First-principles data

Crystal	Space group	Functional	Calculated smallest valence-to-conduction band gap at the same k-point [eV]
MgSc<sub>4</sub>P<sub>4</sub>O	No. 215	HSE03	0.486